First-principles data

Formula; Space group; System; Functional; Remark; Result
BaTe3O7; P21/c, no. 14; -; r2SCAN; -; κ_L along the highest-κ direction at room temperature (r2SCAN, BTE) 1.26 W/m-K
X1-lanthanum monosilicate; -; -; r2SCAN0; without LO-TO splitting; highest-frequency Γ mode without LO–TO splitting 1027 cm-1
Zn5Y; P6/mmm, no. 191; -; phonons alone in r2SCAN, at 300 K; -; "electron λ_mfp (300 K, r2SCAN, any SOC correction applied) 9.4 nm; ρ_ph(300 K) from r2SCAN with any SOC correction 15.98 μΩ-cm"
CoLaGe3; I4mm, no. 107; -; r2SCAN; -; "density 7.39 g/cm3; energy relative to competing phases -42 meV/atom; D(E_F) 0.36 per eV per atom"
TiSi2O6; C2/c; -; HSE06; -; formation energy per atom -3.0 eV atom⁻¹
La2ZrO5; Pnma; -; HSE06; -; calculated band gap E_g 5.5 eV
monoclinic sodium nickel dioxide; -; -; r2SCANh; -; magnetic moment per atom 0.0 μ_B/atom
Sr3V2O8; R-3m; (10-11) surface; r2SCAN; -; E_vac − E_VBM 5.0 eV
Cu2NiO2; C2/c; -; r2SCAN+U; -; bulk modulus B_0 82 GPa
Sr16Cu8O23; P-1; -; r2SCAN+U; -; bulk modulus B_0 102 GPa
CdAg2SiTe4; I-4, no. 82; -; HSE06+D3; -; cell volume per atom 30 Å^3/atom
In2SiO5; C2/c, no. 15; -; PBE0; -; cell volume per atom 12 Å^3/atom
Ag2CdSnSe3S; Pc; temperature: 300; Boltzmann equation in the hybrid HSE06; -; "average κ_L at room temperature (HSE06, BTE) 0.85 W/m-K; min. principal κ_L (300 K, BTE, HSE06) 0.80 W/m-K; κ_L,max/κ_L,min at room temperature (HSE06, BTE) 1.15; mean ratio of phonon linewidth to phonon frequency at room temperature from the Boltzmann equation with HSE06 force constants 6.17 %; coherence fraction κ_C/κ_L at room temperature (HSE06, BTE) 13.30 %"
ilmenite-type lithium metaarsenate; R-3, no. 148; (0001) facet; r2SCAN; -; E_vac − E_VBM 6.7 eV
Mg3ZnS4; Pmn21; temperature: 300; r2SCAN+rVV10; -; "κ_L along the highest-κ direction at room temperature (r2SCAN, BTE) 14.32 W/m-K; direction-averaged phonon thermal conductivity of the isotopically pure crystal at room temperature from the Boltzmann transport equation with r2SCAN 14.15 W/m-K; 4-phonon to total scattering rate ratio for heat-carrying modes (phonon BTE, r2SCAN, 300 K) 9.6 %; κ-weighted median phonon MFP (r2SCAN, BTE, 300 K) 91.0 nm; κ_lat along the a axis at room temperature from the phonon Boltzmann equation in r2SCAN 14.32 W/m-K; κ_L along b at room temperature (r2SCAN, phonon BTE) 11.93 W/m-K"
La5AuTe4; I4/m; -; r2SCAN+rVV10; -; "G 28 GPa; Young's modulus of elasticity 73 GPa"